Simulation summary

* a-InGaZnO4 (cooling rate 270 K/ps), Ga atom (bonded to 4 O; 2.58 Å from the defect) at interstitial H (charge +1; as a hydroxyl; nearest metals Ga at 2.4 Å, Zn at 2.6 Å, Ga at 2.6 Å, In at 2.7 Å and In at 2.7 Å): DFT (r2SCAN) (remark: such values missed their lab check; a learned potential made the glass) ⁷¹Ga C_Q 19.4 MHz, EFG tensor asymmetry 0.35